Calculated properties

crystal; symmetry; system; theory; remark; result
PbSi4C; Imm2; -; HSE06; -; wavenumber of the lowest-lying optical phonon at the Brillouin zone centre (negative if imaginary) 64.75 1/cm
intermetallic Zr8Fe3Ni; P422; -; PBEsol; -; wavenumber of the lowest-lying optical phonon at the Brillouin zone centre (negative if imaginary) 57.69 1/cm
zinc manganese fluoride ZnMnF6; R-3; at the lattice parameters of ZnIrF6; HSE06; -; maximum site-projected spin moment 2.661 μB
TiSiO4; C222_1; -; PBEsol; doubtful; harmonic average of the effective mass of holes over crystal directions 1.628 m₀